Simulation summary

BaInTeO₆ (space group No. 149), (112̄0) face, 8.2 Å film | r2SCAN meta-GGA | DOS within ~0.2 eV of EF: 1.026 states/eV per atom
Pt₅Ni (space group No. 65), (0 1 0) face, 5.8 Å film | r2SCAN meta-GGA | DOS within ~0.2 eV of EF: 1.194 states/eV per atom | degree of spin polarisation around EF: -33.33 % | maximum spin magnetic moment on a single atom: 1.138 μ_B
CrCo₃, thin (0001)-oriented layer, about 8 Å thick, with Ni for the outermost Co | DFT-LDA (remark: doubtful) | DOS within ~0.2 eV of EF: 1.252 states/eV per atom | degree of spin polarisation around EF: 48.67 % | maximum spin magnetic moment on a single atom: 1.580 μ_B
ScPdSi (space group No. 187) | r2SCAN meta-GGA | DOS within ~0.2 eV of EF: 0.366 states/eV per atom
MoSi2-type Au2Al (space group I4/mmm) | r2SCAN meta-GGA | DOS within ~0.2 eV of EF: 0.225 states/eV per atom | average vF: 12.26 10⁵ m/s
Ru₃GaAl₂ (space group No. 65), (0 1 0) face, 19.0 Å film | r²SCAN+SOC | DOS within ~0.2 eV of EF: 0.866 states/eV per atom
Mg₂PdBi (space group No. 123), (1 1 0) face, 4.6 Å film | DFT-LDA | DOS within ~0.2 eV of EF: 0.367 states/eV per atom
Ru3RhAl4 (space group P4/mmm), (110) surface, 6.3 Å film | r2SCAN meta-GGA | DOS within ~0.2 eV of EF: 0.708 states/eV per atom
ScMnGe (space group No. 129) | vdW-DF2 | DOS within ~0.2 eV of EF: 0.678 states/eV per atom | degree of spin polarisation around EF: -14.92 % | maximum spin magnetic moment on a single atom: 2.099 μ_B
RbTmO₂ (space group No. 166) | PBEsol+SOC | DOS within ~0.2 eV of EF: 1.479 states/eV per atom | maximum spin magnetic moment on a single atom: 1.636 μ_B | magnitude of the largest atomic orbital magnetic moment: 2.758 μ_B
MgSn5 (space group P-62m) | DFT (PBEsol) | DOS within ~0.2 eV of EF: 0.519 states/eV per atom
La₃GeS₂ (space group No. 164), (112̄0) face, 6.4 Å film | r²SCAN+SOC | DOS within ~0.2 eV of EF: 0.698 states/eV per atom
L10 VIr (space group P4/mmm), (101) surface, 4.4 Å film | DFT-LDA (remark: doubtful) | DOS within ~0.2 eV of EF: 1.256 states/eV per atom
CoSn₄ (space group No. 142), (0 0 1) face, 5.8 Å film | r2SCAN meta-GGA (remark: doubtful) | DOS within ~0.2 eV of EF: 0.704 states/eV per atom
Mg₄HfAg₅ (space group No. 123), (1 1 0) face, 9.0 Å film | HSE06 hybrid DFT | DOS within ~0.2 eV of EF: 0.488 states/eV per atom
Pt₃Sb₂ (space group No. 72), (0 1 0) face, 11.0 Å film | DFT (PBEsol) | DOS within ~0.2 eV of EF: 0.432 states/eV per atom
Zr₂TiN (space group No. 71), (1 0 0) face, 6.6 Å film | DFT (PBEsol) | DOS within ~0.2 eV of EF: 1.199 states/eV per atom
Sc₃Au₂Cu (space group No. 123), (1 1 0) face, 11.7 Å film | HSE06 hybrid DFT | DOS within ~0.2 eV of EF: 0.548 states/eV per atom
TiV₂C₂ (space group No. 71), (0 1 0) face, 6.0 Å film | HISS | DOS within ~0.2 eV of EF: 0.365 states/eV per atom
V₄GeSiN₂ (space group No. 187), (112̄0) face, 5.9 Å film | r²SCAN+D3(BJ)-ATM+SOC | DOS within ~0.2 eV of EF: 0.887 states/eV per atom
FeB (space group Cmcm), (100) surface, 7.1 Å film | HSE06 hybrid DFT | DOS within ~0.2 eV of EF: 0.212 states/eV per atom | degree of spin polarisation around EF: -7.21 % | maximum spin magnetic moment on a single atom: 2.719 μ_B
CaCuSb (space group No. 194) | r2SCAN meta-GGA | DOS within ~0.2 eV of EF: 0.121 states/eV per atom
Mg₄Ga₂N (space group No. 141), (1 1 0) face, 6.0 Å film | r2SCAN meta-GGA | DOS within ~0.2 eV of EF: 0.328 states/eV per atom
Pd7Cu5 (space group C2/m), (100) surface, 10.8 Å film | r2SCAN meta-GGA | DOS within ~0.2 eV of EF: 1.216 states/eV per atom
TmCo₂Ge₂ (space group No. 139) | PBEsol+SOC | DOS within ~0.2 eV of EF: 2.160 states/eV per atom | maximum spin magnetic moment on a single atom: 1.201 μ_B | magnitude of the largest atomic orbital magnetic moment: 2.207 μ_B
MgYPd, thin (001)-oriented layer, about 13 Å thick (on the ordered crystal's own axes), with La for the outermost Y | DFT (PBEsol) | DOS within ~0.2 eV of EF: 0.773 states/eV per atom
Pt₂CuIn (space group No. 139) | HSE12s | DOS within ~0.2 eV of EF: 0.226 states/eV per atom | average vF: 11.95 10⁵ m/s
Sr₂Cu, thin (110)-oriented layer, about 8 Å thick, with Mg for the outermost Cu | DFT (PBEsol) | DOS within ~0.2 eV of EF: 1.223 states/eV per atom
Ti₂MoGe₆ (space group No. 21) | r²SCAN+rVV10 | DOS within ~0.2 eV of EF: 0.311 states/eV per atom
ZrMo₂Se₄Te₂ (space group No. 8), isolated sheet, 2 layers | DFT-LDA | DOS within ~0.2 eV of EF: 0.482 states/eV per atom
Ir₃Sn₄, thin (101̄1)-oriented layer, about 7 Å thick, with Ge for the outermost Sn | HSE06 hybrid DFT (remark: doubtful) | DOS within ~0.2 eV of EF: 0.385 states/eV per atom
NiSe (space group No. 136), (1 0 0) face, 9.6 Å film | DFT (PBEsol) | DOS within ~0.2 eV of EF: 0.929 states/eV per atom